First-principles data

[r2SCAN+rVV10] trigonal Nb3SeI4Br3 (space group No. 156): electron DOS effective mass = 5.2 mₑ, effective conduction band density of states (300 K) = 3e+20 cm^-3, energy separation to the next conduction band = 0.72 eV, hole eff. mass = 6.8 mₑ, hole density-of-states effective mass = 15 mₑ, N_v at room temperature = 1.4e+21 cm^-3
[DFT (r2SCAN)] monoclinic Re3Se4Br (space group No. 14): electron DOS effective mass = 5.5 mₑ, effective conduction band density of states (300 K) = 3.2e+20 cm^-3, energy separation to the next conduction band = 0.00 eV, hole eff. mass = 3.4 mₑ, hole density-of-states effective mass = 7.6 mₑ, N_v at room temperature = 5.3e+20 cm^-3
[r2SCAN+rVV10] cubic Sn3As4 (space group No. 215): electron DOS effective mass = 0.35 mₑ, effective conduction band density of states (300 K) = 5.2e+18 cm^-3, energy separation to the next conduction band = 0.00 eV, hole eff. mass = 0.43 mₑ, hole density-of-states effective mass = 2.7 mₑ, N_v at room temperature = 1.1e+20 cm^-3
[r2SCAN+U] orthorhombic Li5NiCl8 (space group No. 65): electron DOS effective mass = 3.2 mₑ, effective conduction band density of states (300 K) = 1.5e+20 cm^-3, ΔE from CBM to opposite-spin CBM = 1.82 eV, hole eff. mass = 11 mₑ, hole density-of-states effective mass = 8.5 mₑ, N_v at room temperature = 6.3e+20 cm^-3